Simulation summary

When orthorhombic AuTa₂S₄ (space group Imm2, No. 44) is calculated with DFT (r2SCAN), the shear modulus G is 29 GPa and the Young's modulus (Y) is 77 GPa.